formula  system  functional  remark  thermochemical threshold at 0 K [eV]
the gas-phase dissociative ionization e⁻ + Cr(CO)5(OH2) → Cr(CO)5⁺ + H2O + 2 e⁻  -  PBE0-D3(BJ)//ωB97X-D3(BJ)  not checked against measurements; a ground state's spin is unsure  8.71
gas-phase ion-pair formation e⁻ + AlMe2(NMe2) → AlMe2⁻ + NMe2⁺ (rearranged) + e⁻  -  CCSD(T)//ωB97X-D3(BJ)  not checked against measurements  8.90
the gas-phase ion-pair formation e⁻ + AsMe2(NEtMe) → AsMe2⁻ + NEtMe⁺ (rearranged) + e⁻  -  ωB97M-V//ωB97X-D3(BJ)  not checked against measurements  6.93
gas-phase dissociative ionization e⁻ + BMe3(NHMe2) → BMe2(NHMe2)⁺ + CH3 + 2 e⁻  -  ωB97M-V//ωB97X-D3(BJ)  not checked against measurements  8.30
gas-phase dissociative electron attachment e⁻ + Se(NH2)(NEt2) → Se(NEt2)⁻ + NH2  -  PBE0-D3(BJ)//ωB97X-D3(BJ)  not checked against measurements  0.74
dissociative electron ionization of gas-phase CoCl$_{2}$(thf) in which the charge goes to the released oxolane, with neutral CoCl$_{2}$ and 2 outgoing electrons  thf: tetrahydrofuran  r2SCAN-D4//ωB97X-D3(BJ)  not checked against measurements  9.90
gas-phase ion-pair formation e⁻ + Te(NH2)(OtBu) → Te(OtBu)⁺ + NH2⁻ + e⁻  -  ωB97M-V//ωB97X-D3(BJ)  not checked against measurements  9.68
the gas-phase dissociative electron attachment e⁻ + SiF3(hmds) → SiF3⁻ + hmds  hmds: bis(trimethylsilyl)amido  PBE0-D3(BJ)//ωB97X-D3(BJ)  not checked against measurements  2.88
gas-phase dissociative electron attachment e⁻ + SeMePh → SePh⁻ + CH3  -  r2SCAN-D4//ωB97X-D3(BJ)  not checked against measurements  0.11
the gas-phase dissociative electron attachment e⁻ + SbMe2(NEtMe) → SbMe2 + NEtMe⁻  -  B2GP-PLYP-D3(BJ)//ωB97X-D3(BJ)  not checked against measurements  1.66
gas-phase ion-pair formation e⁻ + Pt(C2Me2)(CO)2 → Pt(CO)2⁻ + MeC≡CMe⁺ + e⁻  C2Me2: 2-butyne  r2SCAN-D4//ωB97X-D3(BJ)  not checked against measurements  9.25
gas-phase dissociative electron attachment e⁻ + IrCp(vtms) → IrCp⁻ + SiMe3(vinyl)  vtms: vinyltrimethylsilane  r2SCAN-D4//ωB97X-D3(BJ)  not checked against measurements  2.26
SiH$_{3}$⁻ + TaF$_{4}$ fragmentation channel in DEA to gaseous Ta(SiH$_{3}$)F$_{4}$  -  CCSD(T)//ωB97X-D3(BJ)  not checked against measurements  0.94
gas-phase dissociative ionization e⁻ + NbCl4(OiPr) → NbCl4⁺ + OiPr + 2 e⁻  -  B2GP-PLYP-D3(BJ)//ωB97X-D3(BJ)  not checked against measurements  11.28
the gas-phase dissociative ionization e⁻ + NbF5(NCMe) → NbF4(NCMe) + F⁺ + 2 e⁻  NCMe: acetonitrile  B2GP-PLYP-D3(BJ)//ωB97X-D3(BJ)  not checked against measurements  22.71
the gas-phase dissociative ionization e⁻ + MnCp(CO)(NCMe) → MnCp(NCMe) + CO⁺ + 2 e⁻  NCMe: acetonitrile  ωB97M-V//ωB97X-D3(BJ)  not checked against measurements; a ground state's spin is unsure  14.37
gas-phase dissociative ionization e⁻ + La(NH2)(NMe2)2 → La(NH2)(NMe2) + NMe2⁺ (rearranged) + 2 e⁻  -  B2GP-PLYP-D3(BJ)//ωB97X-D3(BJ)  not checked against measurements  9.23
gas-phase dissociative ionization e⁻ + MoCp(OH)2 → MoCp(OH)⁺ + OH + 2 e⁻  -  CCSD(T)//ωB97X-D3(BJ)  not checked against measurements; a ground state's spin is unsure  9.92
gas-phase dissociative electron attachment e⁻ + GaMePh → GaPh + CH3⁻  -  CCSD(T)//ωB97X-D3(BJ)  not checked against measurements  1.33
gas-phase ion-pair formation e⁻ + GaCl2(NMe2) → GaCl2⁻ + NMe2⁺ (rearranged) + e⁻  -  ωB97M-V//ωB97X-D3(BJ)  not checked against measurements  5.77
the gas-phase dissociative ionization e⁻ + Hf(NMe2)2(NEtMe) → Hf(NMe2)(NEtMe) + NMe2⁺ (rearranged) + 2 e⁻  -  B2GP-PLYP-D3(BJ)//ωB97X-D3(BJ)  not checked against measurements  9.59
the gas-phase dissociative ionization e⁻ + YCl3(py) → YCl2(py)⁺ (rearranged) + Cl + 2 e⁻  py: pyridine  r2SCAN-D4//ωB97X-D3(BJ)  not checked against measurements  10.83
gas-phase dissociative electron attachment e⁻ + NbCl4(NEtMe) → NbCl3(NEtMe)⁻ + Cl  -  r2SCAN-D4//ωB97X-D3(BJ)  not checked against measurements  1.75
gas-phase ion-pair formation e⁻ + Sc(NH2)(OiPr)2 → Sc(NH2)(OiPr)⁺ + OiPr⁻ + e⁻  -  PBE0-D3(BJ)//ωB97X-D3(BJ)  not checked against measurements  8.85